Simulation summary

When a C atom (bonded to 2 H, C and Al; one of 3 alike) of intact adsorbed AlEt3 on α-cristobalite SiO2(101) with 4.9 Q³ silanols/nm² (θ = 0.61 nm⁻²) is calculated with HSE06 ΔSCF on r2SCAN+rVV10 geometries (remark: its lab check passed, but had no case like this), the C 1s BE (vs. E_vac of the adsorbate-free surface, one-point calibration to experiment) is 288.50 eV.

When the reaction O-H* + HfCp2Cl2 → O-Hf(C5H5)2Cl* + HCl (HfCp2Cl2 = dichlorobis(cyclopentadienyl)hafnium) at a full inhibitor layer of acetic acid (bound by AcOH + OH* → C2H3O2* + H2O; 6.7 per nm²), less one molecule per cell, on OH-terminated amorphous HfO2 (6.7 OH nm⁻²) (1.19 nm² of surface per supercell) is calculated with r2SCAN+rVV10 (remark: a surface atom is drawn up, over an unknown barrier; an unconfirmed saddle; one patch of a glass that a learned potential made), the reacting H-Cl distance at the transition state is 1.30 Å, the reacting Hf-O distance at the transition state is 1.97 Å, the reacting O-H distance at the transition state is 2.31 Å and the reacting Hf-Cl distance at the transition state is 3.98 Å.

When the reaction Si-H* + SiPh(OMe)3 → Si-SiPh(OMe)2* + MeOH (ligand exchange on a hydrogen-ended surface) on 2×1-reconstructed Si(100) with each dimer atom terminated by one H (slab model with a 1.18 nm² lateral cell) is calculated with rev-vdW-DF2//r2SCAN+rVV10 (remark: not checked against measurements), the adsorption energy before reaction (negative if bound) is -0.53 eV, the energy of reaction between isolated reactants and isolated products is 0.48 eV, the energy of the adsorbed products relative to the separated reactants, before desorption is 0.18 eV and the desorption energy of the volatile product is 0.30 eV.

When an O atom (bonded to 2 Ga and 1 Zn; 3.78 Å from the defect) at interstitial H (charge +1; as a hydroxyl; nearest metals In at 2.6 Å, In at 2.7 Å, Ga at 3.0 Å, Ga at 3.1 Å and Zn at 3.1 Å) in low-density amorphous InGaZnO4 (5.24 g/cm³) is calculated with DFT-r2SCAN (remark: such values missed their lab check; a learned potential made the glass), the ¹⁷O QCC (C_Q) is 5.30 MHz and the η (EFG) is 0.30.

We ran binary-encounter-Bethe (BEB) theory on Hartree-Fock orbitals with an ωB97M-V threshold on gaseous MoO2(NH2) (name: amidodioxomolybdenum) (remark: not checked against measurements; Hartree-Fock's electronic state may differ from DFT's) and found that its Maxwellian electron-impact ionization rate coefficient at T_e = 2 eV is 1.6e-16 m³/s, its Maxwellian electron-impact ionization rate coefficient at T_e = 3 eV is 1.3e-15 m³/s, its Maxwellian electron-impact ionization rate coefficient at T_e = 5 eV is 9.3e-15 m³/s and its Maxwellian electron-impact ionization rate coefficient at T_e = 10 eV is 5.3e-14 m³/s.

When a surface Ru atom (bonded to H and 9 Ru, and to C of the adsorbate; level with the adsorbate-free surface's top heavy atom) beside intact adsorbed MeCHO on pristine Ru(0001) (θ = 0.99 nm⁻²) is calculated with PBEsol ΔSCF on r2SCAN+rVV10 geometries (remark: at best metastable, as a reacted form is lower), the binding energy E_b of the ruthenium 3d5/2 level with respect to the Fermi energy after calibration to one experimental line is 279.81 eV and the Ru 3d5/2 CLS relative to the substrate component is -0.18 eV.

We ran rev-vdW-DF2 on the reaction Ti(N(CH3)2)Cl2* → Ti(N(CH3)2)Cl* + Cl* on Al-terminated γ-TiAl(110) (remark: this method puts whole depositions too far uphill) and found that its reaction energy for separately adsorbed reactants and products is 0.44 eV.

When a zb-Al0.75Sc0.25N supercell with Be substituted at 6.25% of the cation positions and 2.08% of the N positions emptied to compensate (σ = 0, single SQS configuration, Al33Sc12Be3N47) is calculated with r2SCAN+rVV10 (remark: the same calculation in HSE06 missed its lab check), the calculated E_g (counting any defect levels) is 1.72 eV.

When TlLi (Pm-3m, cubic) (r2SCAN-optimized geometry) is calculated with DFT-PBEsol, the resistivity–mean free path product, constant-λ approximation is 8.58 ×10⁻¹⁶ Ω m².

We ran LAK on r2SCAN geometries on an O atom (bonded to 1 In, 1 Ga and 1 Zn; to 1 In, 1 Ga and 2 Zn without the defect; 2.91 Å from the defect) at interstitial H (charge -1; as a hydroxyl; nearest metals Zn at 2.3 Å, Zn at 2.5 Å, Zn at 2.6 Å, In at 2.9 Å and Zn at 2.9 Å) in amorphous indium gallium zinc oxide with an atomic ratio of In:Ga:Zn = 1:1:2 (remark: such values missed their lab check; a learned potential made the glass; it may ionize in a larger cell; metals trap two of the electrons, and in HSE06 such forms are almost never as stable as charge +1; includes a lasting rearrangement of the glass; the sign means little, as η is near 1) and found that its ¹⁷O QCC (C_Q) is 3.61 MHz.

When gaseous MnO2F (name: fluorodioxomanganese) is calculated with ωB97M-V without VV10//ωB97X-D3(BJ) (remark: a ground state's spin is unsure), the dipole moment μ is 0.38 D.

We ran PBE0-D3(BJ) on the gas-phase reaction TiCl3(OEt) → TiHCl3 + MeCHO (remark: not checked against measurements) and found that its reaction enthalpy at 298 K is 261.2 kJ mol⁻¹ and its reaction entropy at a temperature of 298 K and a pressure of 1 bar is 163 J/(mol K).

When V_O-mediated C_O diffusion in sapphire (Al2O3) (path: the lowest for long-range travel, charge -2) is calculated with DFT-r2SCAN (remark: not checked against measurements), the migration energy is 4.81 eV.

We ran DD-PBE0 on the +2 charge state of the peroxide created when holes self-trap in amorphous 1:3:6 In-Ga-Zn oxide (on atoms up to a few Å from a valence-band-edge O atom initially bound to Zn (1.87 Å), Zn (1.91 Å) and Zn (1.92 Å)) (remark: a learned potential made the glass; not checked against measurements, and a related check on crystals missed; one site in one model) and found that its (+2/0) charge transition level below the CBM is 2.59 eV and its (+2/0) charge transition level above the VBM is 0.84 eV.

When a free-standing (112) film of 4 cation layers cut from tetragonal (P42/nmc) Hf0.5Zr0.5O2 (indexed on a 3.6 × 3.6 × 5.2 Å cell, Hf and Zr in alternate planes, bare) is calculated with r2SCAN+rVV10 (remark: not checked against measurements; the film left that phase as it relaxed, and what it became depends on the search), the mean bond length of surface oxygen with 3 cation neighbours is 2.14 Å and the average q_Bader of surface O bound to 3 cations is -1.31 e.

We ran r2SCAN+rVV10 on SiH3/RuAl(110), clean surface (adsorbed without dissociation, 1.00/nm²) (remark: this method missed its lab check; partly dissociated, with a bond stretched by over 18%; at best metastable, as a reacted form is lower in r2SCAN+rVV10) and found that its adsorbate binding energy E_b (more negative = stronger binding) is -3.08 eV.

We ran optB88-vdW//rev-vdW-DF2 on RuH2 on the Ru/Si-terminated CsCl-type RuSi(110) surface (remark: the same calculation in rev-vdW-DF2 missed its lab check) and found that its reaction energy for formation from Ru(s) and H2(g) is 0.76 eV.

We ran PBE0-D3(BJ) on r2SCAN+rVV10 geometries on the reaction Si-CH3 + H2 → Si-H + CH4 of one molecule with one Si-CH3 bond in organosilicate glass (SiCOH) with one methyl group to each Si (modelled as Si22C22O33H66) (at one 1.86 Å bond picked for a low transition state, with the attacked Si bonded to 2 O and 2 C, and the leaving C to 3 H and 1 Si at angles of 110°, 111° and 112° to the bond) (remark: not checked against measurements; the glass is a bond-switching model) and found that its ΔE(free molecule + empty glass → pre-reaction complex) is -0.09 eV.

When HF on an isolated monolayer of MoS2 (adsorbed without dissociation, 0.72/nm²) is calculated with r2SCAN+rVV10, the surface distortion energy is 0.00 eV, the distortion energy of the adsorbate, E_dist,ads is 0.01 eV, the interaction term of the adsorption energy, with adsorbate and surface in their deformed geometries is -0.17 eV, the nonlocal correlation contribution to the adsorption energy (dispersion) is -0.06 eV, the ΔE_ZPE on adsorption is 0.04 eV and the highest-frequency harmonic mode of the adsorbate is 3869 1/cm.

When the reaction of adsorbed cyclo[C(CH2)CHCHCHCH] with adsorbed O to adsorbed cyclo[C(CH)CHCHCHCH] and OH on Ir(111) is calculated with RPBE//rev-vdW-DF2 (remark: not checked against measurements), the reaction energy for separately adsorbed reactants and products is 0.87 eV.

When gaseous Te(iPr)2⁺ (doublet, cation of: diisopropyltellurium) is calculated with ωB97X-D3(BJ), the distance from central Te to ligand C is 2.132 Å and the C–Te–C valence angle is 100 degrees.

We ran DFT-r2SCAN on a-Al2O3/a-InGa3Zn2O8 interface with a nearby oxygen vacancy (1.1 Å into the amorphous InGa3Zn2O8 from interface 1, total charge 0, reaction: the O vacancy + H2 → 2 H on its cations) (remark: one path at one site in one model; not checked against measurements) and found that its forward reaction barrier is 0.57 eV, its activation energy of the reverse reaction is 1.44 eV and its reaction energy, ΔE is -0.86 eV.

When an ordered monolayer of the carboxylic acid C12H24O2 (R-COOH → RCOO* + ½ H2, R = undecyl) on bare Cu(111) (4.55 molecules per nm², 1 per cell) is calculated with BEEF-vdW on rev-vdW-DF2 geometries (remark: not checked against measurements), the SAM formation energy per molecule vs the unfunctionalized surface and gas-phase precursor (negative if exothermic) is -1.11 eV and the substrate workfunction (WF) before SAM deposition is 4.98 eV.

We ran ωB97X-D3(BJ) on the transition state of the gas-phase ligand exchange MoH2Cp2 + Zn(C2H5)2 → MoH(C2H5)Cp2 + ZnH(C2H5) (singlet path) and found that its d(Mo–H) of the breaking bond is 1.73 Å, its Mayer bond order of the breaking Mo–H bond is 0.72, its d(Zn–C) of the breaking bond is 2.05 Å, its Mayer bond order of the breaking Zn–C bond is 0.79, its Mo-C distance (forming bond) is 2.93 Å and its Mayer bond order of the incipient Mo···C bond is 0.19.